According to HSE06, Mg_Si–Mg_Si in α-quartz silicon(IV) oxide [P3₂21] (lowest-energy configuration for each charge state) (remark: depends on the cell's size; not checked against measurements) has a formation energy change ΔE_form of the defect in charge state 0 for a -1.5% hydrostatic change in cell volume of 63 meV, a formation energy change ΔE_form of the defect in charge state 0 for a +1.5% hydrostatic change in cell volume of -62 meV, a formation energy at -2% (001) biaxial strain relative to the unstrained crystal, q = 0 of 126 meV, a change in defect formation energy at -1% strain under uniaxial stress along [100] for charge state 0, most favorable orientation of -41 meV and a change in defect formation energy at +1% strain under uniaxial stress along [100] for charge state 0, most favorable orientation of -93 meV.
According to transition-state theory on PBEsol with r2SCAN+rVV10's prefactor, one adsorbed Cr atom on an Ag(111) substrate (remark: the same calculation in r2SCAN+rVV10 missed its lab check on barriers; only a scale, as the barrier is under 3 kT) has a surface-diffusion hop rate per path, lowest-barrier direction, 25 °C of 2.7e+11 s⁻¹, a surface-diffusion hop rate per path, lowest-barrier direction, 100 °C of 3.9e+11 s⁻¹, a surface-diffusion hop rate per path, lowest-barrier direction, 250 °C of 5.8e+11 s⁻¹ and a surface-diffusion hop rate per path, lowest-barrier direction, 400 °C of 7.3e+11 s⁻¹.